Computed values

According to r2SCAN, Hf2CS MAX phase has a formation energy of -1.49 eV per atom.
According to r2SCAN, Hf2Ru5AlB2 (P4/mbm) has a reflectance (450 nm) of 46 %, a reflectance (550 nm) of 44 %, a reflectance (633 nm) of 41 % and a reflectance (650 nm) of 41 %.
At the r2SCAN level, Ba4PtAs (I4/mcm) shows a magnetisation of 0.022 T and a spin polarisation at Fermi level of 32 %.
At the r2SCAN+U level, Cs2Co2PaO6 (P21/m) shows an energy above hull of 79 meV/atom, a density of 5.64 g/cm³ and a formation energy with spin-orbit coupling of -2.209 eV/atom.
According to r2SCAN, SrAlSn3 (C2/m) has a states at Fermi level with spin-orbit coupling of 0.37 per eV per atom.
At the r2SCAN level, V4CrPt5 (P4/mmm) shows an electrons per atom (filled shells, V 3d) of 3.9, a band centre from the Fermi level (filled shells, V 3d) of -1.91 eV, an electrons per atom (filled shells, Cr 3d) of 5.0, a band centre from the Fermi level (filled shells, Cr 3d) of -1.91 eV, an electrons per atom (filled shells, Pt 5d) of 8.9 and a band centre from the Fermi level (filled shells, Pt 5d) of -4.27 eV.
At the r2SCAN level, BaSrAuGe2Si (Fmmm) shows a states at the Fermi level of 0.15 per eV per atom.
At the r2SCAN level, iridium-193 Mössbauer spectra of MgIr2Ga (P4/mmm) shows an isomer shift against Ir metal (Ir) of -0.79 mm/s.
At the r2SCAN level, Co3Pd (I4/mmm) shows a site moments (Pd) of 0.28 μB.
At the r2SCAN level, GdZnGa (P63/mmc) shows a states at the Fermi level per eV per atom of its element (Gd 5d) of 0.87, a states at the Fermi level per eV per atom of its element (Gd 4f) of 0.036, a states at the Fermi level per eV per atom of its element (Zn 3d) of 0.018, a states at the Fermi level per eV per atom of its element (Ga 4s) of 0.007 and a states at the Fermi level per eV per atom of its element (Ga 4p) of 0.49.
At the r2SCAN level, AgIrS2 (R-3m) shows a mean Bader basin volume (Ag) of 25.3 Å³, a mean Bader basin volume (Ir) of 15.7 Å³ and a mean Bader basin volume (S) of 18.7 Å³.
According to r2SCAN+rVV10, Ge4Se9 (Pca21) has an electrons per atom (filled shells, Ge 4s) of 1.3, a band centre from the valence band top (filled shells, Ge 4s) of -9.41 eV, an electrons per atom (filled shells, Ge 4p) of 2.3, an electrons per atom (filled shells, Se 4p) of 4.3 and a band centre from the valence band top (filled shells, Se 4p) of -2.29 eV.
According to r2SCAN+rVV10, K2TlCu2Cl6 (P-1) has a net spin moment (with spin-orbit coupling) of 0.99 μB per formula unit.
At the r2SCAN+rVV10 level, Sb3Te2S8 (C2/m) shows a mean interband ε2 from 800 to 2500 nm of 7.1.
At the r2SCAN level, Cr3P (I-4) shows a mean Bader charge (Cr) of 0.51 e and a mean Bader charge (P) of -1.53 e.
At the HSE06 level, Rb3K4LiCl8 (C2/m) shows a calculated band gap with spin-orbit coupling of 6.24 eV.